First-principles data

Calculations on the (Sc_Ga + Ca_Ga) complex in hexagonal GaN (charge +1, spin 1, about Cs symmetry, nucleus: Ga with 4 N at 1.93 to 1.96 Å, 1.96 Å from the atom with the most spin, mean of 2 alike) with PBEsol on HSE06 geometries yield a ⁶⁹Ga quadrupolar coupling constant C_Q of 13.9 MHz and a N↑ − N↓ in the atom's Voronoi cell of -0.002 electrons.